When a (100) slab of monoclinic BaZnVF7 (space group P21/c, #14) is calculated with the study of adsorption in HSE06+D4 (starting from r2SCAN+rVV10's structures), the E_ads of CO (HSE06+D4) is -0.33 eV.

We ran RPBE on a (011) slab of orthorhombic La3Mn4Sn4 (space group Immm, #71) and found that its E_ads(H) from RPBE is -0.26 eV, its adsorption energy of OH calculated with the RPBE functional is -1.31 eV and its RPBE-calculated ΔE_ads(H) − ΔE_ads(OH) is 1.04 eV.

We ran HSE06 on tetragonal Cu2BeGeS4 (space group I-42m, #121) and found that its energy cost of the most favourable interchange of two atoms of different species is 0.23 eV.

When Li60BiTa11O60 (space group C2/m) is calculated with r²SCAN, the ΔH_f is -2.47 eV per atom.

We ran r2SCAN+U on triclinic MgGe4V2O12 (space group P1, #1) and found that its net magnetization is 0.00 μB/atom.

We ran r²SCAN on Sc2TiNi3 (space group Immm) and found that its atomic volume is 15.2 A^3/atom.

When AlB2-type DyGa2 is calculated with r²SCAN, the elongation of the crystal's equilibrium form is 1, the ECS flatness is 1.09, the weighted surface energy γ̄ (Wulff shape) is 1.19 J m⁻², the formation energy of a 5 nm nanoparticle is -0.571 eV per atom, the sphericity of the Wulff shape is 0.92 and the area fraction of {0001} facets in the Wulff shape is 0.0 %.

When Cu_Pb in monoclinic ordered PbZr0.6Ti0.4O3 (space group Cm, #8) is calculated with the study of a defect (r2SCAN, against HSE06's band edges), the formation energy of the defect with the Fermi level at mid-gap, under growth conditions that favour it is 0.98 eV.

We ran HSE06 on tetragonal CuIn3P2Te2 (space group P-4m2, #115) and found that its calculated direct band gap is 0.75 eV.

When Va_N^× in monoclinic YZr5N4 (space group C2/m, #12) is calculated with r2SCANh, the total magnetic moment change ΔM upon vacancy formation is 0.00 μB.

We ran r2SCAN+U+rVV10 on monoclinic FeTa2S6 (space group C2/m, #12) and found that its calculated direct band gap is 0.94 eV.

When monoclinic Cu2GeS3 is calculated with r²SCAN, the atomic volume is 18.3 A^3/atom.